First-principles data

Within r²SCAN, from the Fermi surface, ScTiRu4AlSi in P4/mmm is found to have a mean plasma energy ħω_p of 4.32 eV. Within r²SCAN, from the Fermi surface, cubic Laves phase HfCo₂ is found to have a mean plasma energy ħω_p of 3.25 eV.